Simulation summary

When the (001) surface of stannite Cu2HgGeTe4 (space group I-42m) is calculated with r2SCAN meta-GGA, the surface energy σ is 0.3 J/m2.
We ran r2SCAN+rVV10 on the Li4P2Sr(0001) surface (space group R-3m) and found that its surface energy σ is 0.6 J/m2.
We ran r2SCAN meta-GGA on the (120) surface of Li2CdSiS4 (space group Pmn21) and found that its surface energy σ is 0.3 J/m2.
When the AgGaMgSe3(001) surface (space group P2_1) is calculated with r2SCAN meta-GGA, the surface energy σ is 0.3 J/m2.
We ran r2SCAN meta-GGA on the Ba3In2O11Zn5(331) surface (space group F-43m) and found that its surface energy σ is 1.2 J/m2.
We ran r2SCAN meta-GGA on the Ca8NaO50Si10SmTi10(01-2) surface (space group P1) and found that its surface energy σ is 1.4 J/m2.
When the (10-13) surface of Mo2Co3Si (space group P63/mmc) (no spin) is calculated with DFT (PBEsol), the surface energy σ is 3.1 J/m2.
When the Hf3O8Si(112) surface (space group I-42m) is calculated with r2SCAN meta-GGA, the surface energy σ is 1.7 J/m2.
When the Ge2PtZr(001) surface (space group P4/nmm) is calculated with r2SCAN meta-GGA, the surface energy σ is 1.4 J/m2.
We ran r2SCAN+rVV10 on the (11-1) surface of ZnInGeAs3 (space group Cm) and found that its surface energy σ is 0.8 J/m2.
When the (116) surface of CePt2In6Pb (space group I4/mmm) is calculated with RPBE, the surface energy σ is 0.6 J/m2.
We ran r2SCAN meta-GGA on the Be3Nb(01-12) surface (space group R-3m) and found that its surface energy σ is 2.7 J/m2.
We ran r2SCAN+rVV10 on the AuCu16Hg8S8Si7Te24(010) surface (space group P1) and found that its surface energy σ is 0.5 J/m2.
When the Co13Ir2(023) surface (space group P-1) is calculated with r2SCAN meta-GGA, the surface energy σ is 2.3 J/m2.
When the As2GdLi3(01-12) surface (space group P-3m1) is calculated with r2SCAN meta-GGA, the surface energy σ is 0.8 J/m2.
When the Cd5SSe4(101) surface (space group I-4m2) is calculated with r2SCAN meta-GGA, the surface energy σ is 0.5 J/m2.
We ran r2SCAN meta-GGA on the BaO4Sm2(100) surface (space group Pnma) and found that its surface energy σ is 0.9 J/m2.
We ran r2SCAN meta-GGA on the Ca17O27Sr9Zn(01-12) surface (space group R3m) and found that its surface energy σ is 0.7 J/m2.
We ran r2SCAN+rVV10 on the BaIn2P2(21-30) surface (space group P6_3/mmc) and found that its surface energy σ is 0.8 J/m2.
When the (101) surface of Sc5O7 (space group C2/m) is calculated with r2SCAN+rVV10, the surface energy σ is 1.5 J/m2.
When the Bi2CaZn(101) surface (space group P4/nmm) is calculated with r2SCAN meta-GGA, the surface energy σ is 0.4 J/m2.
We ran r2SCAN meta-GGA on the AgO4Sr3(100) surface (space group Pm-3m) and found that its surface energy σ is 0.6 J/m2.
When the orthorhombic BeN2Si(210) surface is calculated with r2SCAN meta-GGA (remark: may be polar), the surface energy σ is 2.8 J/m2.
When the MoW6(70-71) surface (space group R-3) is calculated with r2SCAN meta-GGA, the surface energy σ is 3.6 J/m2.
When the (110) surface of NaYI4 (space group P2/c) is calculated with r2SCAN meta-GGA, the surface energy σ is 0.1 J/m2.
We ran r2SCAN+rVV10 on the Hg3MgTe4(102) surface (space group I-42m) and found that its surface energy σ is 0.3 J/m2.
When the (20-21) surface of D019 WCo3 (space group P63/mmc) is calculated with r2SCAN meta-GGA, the surface energy σ is 3.0 J/m2.
We ran r2SCAN+rVV10 on the (10-10) surface of MgBe4Te5 (space group P3m1) and found that its surface energy σ is 0.4 J/m2.
When the Ge2Ho2O7 pyrogermanate(101) surface is calculated with r2SCAN meta-GGA, the surface energy σ is 1.4 J/m2.
We ran r2SCAN meta-GGA on the Ac3N5V(114) surface (space group I4/mcm) and found that its surface energy σ is 1.1 J/m2.
When the Au4Cr(110) surface (space group I4/m) is calculated with r2SCAN+rVV10, the surface energy σ is 1.6 J/m2.
When the Cr2NbO8(100) surface (space group C2/m) is calculated with r2SCAN+rVV10 (remark: perhaps lowered by a distortion), the surface energy σ is 0.6 J/m2.